DFT results

Compound  Space group  Theory  Remark  Result  expt.
TiAsS  Immm  r2SCAN  -  lightness in the CIE L*a*b* color space 77; CIELAB red-green coordinate a* 2; CIELAB yellow-blue coordinate b* -2; CIE 1976 a,b chroma 3  -
Mg2InMoO6  P1, no. 1  r2SCAN+U  -  C45 1.5 GPa; C46 -1.6 GPa; C56 7.4 GPa  -
AgHg2O2(NO3)  Pnma  r2SCAN+rVV10  -  electron effective mass me* along the b direction 0.40 m_0; electron effective mass me* along the c direction 0.55 m_0; electron mass parallel to the a-axis 2.1 m_0  -
AgCuS2  Pmmm, no. 47  r2SCAN  -  E_f -0.13 eV per atom  -
WPd12Zn3  P4/mmm, no. 123  r2SCAN  -  mean imaginary dielectric constant ε₂ due to interband transitions at wavelengths of 800 to 2500 nm 60  -
LaRu  Pnma, no. 62  r2SCAN  -  plasma energy 1.66 eV; Fermi-surface rms average of vF 2.36 ×10⁵ m/s; resistivity–mean free path product (ρλ) 45.1 ×10⁻¹⁶ Ω m²; minimum unscreened plasma frequency 1.41 eV; ħω_p (max) 1.80 eV; ρλ product along the best axis 36.1 ×10⁻¹⁶ Ω m²  -
K3AgCr2O8  P-3m1, no. 164  HSE06  -  calculated direct gap Eg^dir 3.71 eV; calculated E_gap with SO coupling 3.60 eV  -
SnF2  P4_2/mnm, no. 136  r2SCAN  -  ΔE_hull 195 meV atom⁻¹; cohesive energy (E_coh) 3.88 eV per atom; crystal density 4.56 g/cm3; formation energy E_f calculated with spin–orbit coupling (SOC) -2.199 eV per atom  SnF2 (C2/c): cohesive energy 3.81 eV per atom (heats of formation), formation enthalpy -2.24 eV/atom (298.15 K); SnF2 (monoclinic, C2/c): density 4.87 g/cm³ (293 K)
Sr4CaYCu4Ga2O14  C2, no. 5  r2SCAN  -  O 2p partial density of states at the Fermi level per eV per O atom 0.11  -
Sr3DyRhO6  R-3c  r2SCAN  4f levels left out  pressure coefficient of the band gap dE_g/dP 14.4 meV/GPa; calculated slope of Eg versus the natural logarithm of volume -1.70 eV; calculated dE_g^dir/d ln V -1.88 eV; bulk modulus −V(∂P/∂V) 118 GPa  -
Hf3Pd5  P4/mmm, no. 123  r2SCAN  -  volume per atom 17.2 Å³/atom  -
Y2IrTe  R3m, no. 160  r2SCAN+rVV10  -  Vzz at the Te nucleus 16.3 ×10²¹ V/m²; asymmetry parameter of the electric field gradient at Te 0.00  -
MnInIBr2  P2_1/m, no. 11  r2SCAN+U+rVV10  -  ΔE_hull 107 meV atom⁻¹; crystal density 4.37 g/cm3; formation energy E_f calculated with spin–orbit coupling (SOC) -0.848 eV per atom  -
SrCo3(CO3)4  R3, no. 146  r2SCAN+U  -  pressure coefficient of the band gap dE_g/dP 7.9 meV/GPa; calculated slope of Eg versus the natural logarithm of volume -0.83 eV; fractional change in magnetic moment per fractional change in volume 0.02; bulk modulus −V(∂P/∂V) 105 GPa  -
FePt6Cu5  Immm, no. 71  r2SCAN  -  Js 0.34 T; spin polarization at the Fermi level -20 %  -
NbRhIrIn  I-4m2, no. 119  r2SCAN  -  E_f -0.49 eV per atom  -